Simulation summary

Crystal; Symmetry; System; Theory; Result
Mo2IrB2; Pnnm; (221) surface; r2SCAN; WF 4.9 eV
Be35Sn(CN2)36; I-42m; -; r2SCAN; "density 2.24 g/cc; energy above the lowest-energy combination of other phases 70 meV atom⁻¹; atomisation energy per atom 5.74 eV/atom"
potassium gadolinium selenide (KGdSe4); P4/nbm; -; r2SCAN; formation enthalpy -1.3 eV/atom
K2TeBr2Cl4; P2_1/c; -; HSE06; computed band gap 3.0 eV